Simulation summary

NiAl$_2$ [P$\bar{3}$m1, trigonal], +1.5% equibiaxial strain in (0001), other strain components zero | MEAM (force field) | softest optical mode frequency at q = 0 (negative if unstable): 202.8 cm⁻¹